{"formula": "antipolar orthorhombic (Pbca) Hf0.5Zr0.5O2 with Ba on 6.25% of the cation sites and compensating vacancies on 3.12% of the O sites", "case": "clamped to the polar phase's (001) plane at -2% biaxial strain, in its own lowest orientation, one quasi-random Hf15Zr15Ba2O62 cell", "xc": "r²SCAN", "remark": "not checked against measurements", "shortest pseudocubic lattice parameter [Å]": 4.950, "median of the three pseudocubic lattice parameters [Å]": 5.206, "length of the longest pseudocubic cell edge [Å]": 5.308}
{"formula": "t-Hf0.75Zr0.25O2:Gd (P42/nmc) with 12.5% Gd on the cation sublattice and 3.12% charge-compensating V_O on the O sublattice", "case": "zero external stress, random alloy modelled by one Hf21Zr7Gd4O62 SQS", "xc": "r²SCAN", "remark": "not checked against measurements; the tetragonal cell has distorted in this method; nearer to cubic than to tetragonal", "shortest pseudocubic lattice parameter [Å]": 5.128, "median of the three pseudocubic lattice parameters [Å]": 5.142, "length of the longest pseudocubic cell edge [Å]": 5.188}
{"formula": "Mg-Mo co-doped m-HfO2 (P21/c), 3.12 cat% Mg and 3.12 cat% Mo", "case": "zero external stress, random alloy modelled by one Hf30MgMoO64 SQS", "xc": "r²SCAN", "remark": "not checked against measurements", "shortest pseudocubic lattice parameter [Å]": 5.106, "median of the three pseudocubic lattice parameters [Å]": 5.169, "length of the longest pseudocubic cell edge [Å]": 5.291}
{"formula": "antipolar Pbca ZrO2 co-doped with 3.12% Sc on the cation sublattice and 1.56% H on the anion sublattice", "case": "zero external stress, random alloy modelled by one Zr31ScO63H SQS", "xc": "LDA", "remark": "not checked against measurements", "shortest pseudocubic lattice parameter [Å]": 4.985, "median of the three pseudocubic lattice parameters [Å]": 5.032, "length of the longest pseudocubic cell edge [Å]": 5.205}